ligand-exchange pathway from MoOF4 + BH3 to MoH(O)F3 + BH2F in the gas phase / ωB97M-V on a saddle from the learned potential OrbMol-v2 (remark: not checked against measurements; DFT didn't confirm this saddle) / TS electronic energy relative to the isolated reactants (singlet surface, step 2 of 2) -57.3 kJ/mol
ligand-exchange pathway from TiI4 + Al(CH3)3 to Ti(CH3)I3 + Al(CH3)2I in the gas phase / PBE0-D3(BJ) on a saddle from the learned potential OrbMol-v2 (remark: not checked against measurements; DFT didn't confirm this saddle) / TS electronic energy relative to the isolated reactants (singlet surface, step 2 of 2) -41.1 kJ/mol
ligand-exchange pathway from SiH3N(CH3)2 + BH3 to SiH4 + BH2N(CH3)2 in the gas phase / PW6B95-D3(BJ) on a saddle from the learned potential OrbMol-v2 (remark: not checked against measurements; DFT didn't confirm this saddle) / saddle-point electronic energy on the singlet PES relative to the reactant asymptote -78.2 kJ/mol
homogeneous gas reaction Ta(CH3)3Cl2 + H → Ta(CH3)3Cl + HCl (abstraction by H) / PBE0-D3(BJ) on a saddle from the learned potential OrbMol-v2 (remark: not checked against measurements; DFT didn't confirm this saddle; strong spin-orbit coupling is left out) / electronic energy of the doublet transition state relative to the separated reactants -13.0 kJ/mol
the gas-phase protolysis TiBr4 + HCOOH → Ti(HCOO)Br3 + HBr / r²SCAN-D4 on a saddle from the learned potential OrbMol-v2 (remark: not checked against measurements; DFT didn't confirm this saddle) / saddle-point electronic energy on the singlet PES relative to the reactant asymptote 17.3 kJ/mol
ligand-exchange pathway from IrCl(CO)3 + Al(CH3)3 to Ir(CH3)(CO)3 + Al(CH3)2Cl in the gas phase / r²SCAN-D4 on a saddle from the learned potential OrbMol-v2 (remark: not checked against measurements; DFT didn't confirm this saddle) / saddle-point electronic energy on the singlet PES relative to the reactant asymptote -35.9 kJ/mol
gas-phase metathesis NbCl5 + Al(N(CH3)2)3 → Nb(N(CH3)2)Cl4 + Al(N(CH3)2)2Cl / PBE0-D3(BJ) on a saddle from the learned potential OrbMol-v2 (remark: not checked against measurements; DFT didn't confirm this saddle) / TS electronic energy relative to the isolated reactants (singlet surface, step 2 of 2) -91.0 kJ/mol
oxidative addition reaction W(CO)5 + N2H4 → W(NH2)2(CO)5 in the gas phase / r²SCAN-D4 on a saddle from the learned potential OrbMol-v2 (remark: not checked against measurements; DFT didn't confirm this saddle) / saddle-point electronic energy on the singlet PES relative to the reactant asymptote 111.8 kJ/mol
the gas-phase ligand exchange Ir(C2H4)2Cp + Al(CH3)3 → Ir(C2H4)2(CH3) + Al(CH3)2Cp / r²SCAN-D4 on a saddle from the learned potential OrbMol-v2 (remark: not checked against measurements; DFT didn't confirm this saddle) / TS electronic energy relative to the isolated reactants (singlet surface, step 1 of 2) 120.0 kJ/mol
the gas-phase abstraction Pt(MeCp)(CH3)3 + Cl → Pt(MeCp)(CH2)(CH3)2 + HCl / r²SCAN-D4 on a saddle from the learned potential OrbMol-v2 (remark: not checked against measurements; DFT didn't confirm this saddle) / electronic energy of the doublet transition state relative to the separated reactants -71.6 kJ/mol
vapor-phase SiF2 insertion into a bond of TiCl4 producing Ti(SiClF2)Cl3 / ωB97M-V on a saddle from the learned potential OrbMol-v2 (remark: not checked against measurements; DFT didn't confirm this saddle) / saddle-point electronic energy on the singlet PES relative to the reactant asymptote 0.4 kJ/mol
the gas-phase oxidative addition IrCl(CO)2 + Si2H6 → Ir(SiH3)2Cl(CO)2 / PW6B95-D3(BJ) on a saddle from the learned potential OrbMol-v2 (remark: not checked against measurements; DFT didn't confirm this saddle) / saddle-point electronic energy on the singlet PES relative to the reactant asymptote -78.8 kJ/mol
the gas-phase oxidative addition Rh(acac)(CO) + HCl → RhH(acac)Cl(CO), acac: acetylacetonate / PW6B95-D3(BJ) on a saddle from the learned potential OrbMol-v2 (remark: not checked against measurements; DFT didn't confirm this saddle) / TS electronic energy relative to the isolated reactants (singlet surface, step 2 of 2) -76.9 kJ/mol
the gas-phase oxidative addition Ru(C6H6) + H2 → RuH2(C6H6) / PW6B95-D3(BJ) on a saddle from the learned potential OrbMol-v2 (remark: not checked against measurements; DFT didn't confirm this saddle) / saddle-point electronic energy on the singlet PES relative to the reactant asymptote 28.1 kJ/mol / transition-state electronic energy relative to the separated reactants (triplet path, step 1 of 2) -11.7 kJ/mol
gas-phase addition reaction of RuO4 with NH3 giving RuO3(NH2)(OH) / r²SCAN-D4 on a saddle from the learned potential OrbMol-v2 (remark: not checked against measurements; DFT didn't confirm this saddle) / saddle-point electronic energy on the singlet PES relative to the reactant asymptote 118.6 kJ/mol
Co(acac)2 + AlH3 → CoH(acac) + AlH2(acac) (ligand exchange, gas phase), acac: acetylacetonate / PW6B95-D3(BJ) on a saddle from the learned potential OrbMol-v2 (remark: not checked against measurements; DFT didn't confirm this saddle) / transition-state electronic energy relative to the separated reactants (quartet path, step 1 of 2) -100.6 kJ/mol